DFT results

When Zr2Ag3 (P4/nmm) (+2% biaxial strain in the (100) plane, other dimensions held) is calculated with PET-MAD-S 1.6 (machine-learned potential) (remark: without LO-TO splitting), the top optical phonon is 189 cm⁻¹. We ran MS-PBEl on MgSc2Ga (#225) and found that its energy of formation is -0.35 eV per atom. We ran DFT-PBEsol on TaCr2N (#65) and found that its transverse speed of sound in a polycrystal is 2.992 km/s and its elastic Debye temperature is 444.5 K. We ran PET-OMat-S (machine-learned potential) on LaZn2P2 (I4/mmm) and found that its volume is 18.9 Å³ per atom. We ran DFT-r2SCAN on Ag8Te3Se (P1) and found that its highest zone-centre vibration of the computed cell is 169.1 cm⁻¹ and its energy of mixing from Ag2Te and Ag2Se in the P212121 structure is 5.175 meV/atom. When Ti4PtZn (#123) is calculated with DFT-r2SCAN, the resistivity times mean free path, ρλ (along c) is 26.77 10⁻¹⁶ Ω m². We ran DFT-r2SCAN on Au4BC (#123) and found that its density of states within about 0.2 eV of the Fermi level is 0.508 states/eV per atom. When Ni3Si (#221) is calculated with HSE03, the volume is 10.4 Å³ per atom. When VNbMo6 (Amm2) is calculated with DFT-PBEsol, the resistivity at 300 K is 5.1 μΩ cm. When PdNiO2 (#166) ((0001) in-plane biaxial strain of +0.5%) is calculated with DFT-HSE06, the theoretical band gap is 0.00 eV. We ran DFT-PBEsol on CaMg2S3 (#71) and found that its volume is 19.1 Å³ per atom. We ran DFT-HSE06 on Nb3CuN (Pm-3m) (remark: doubtful: it includes the strain energy of another functional's geometry) and found that its energy of formation is -0.40 eV per atom.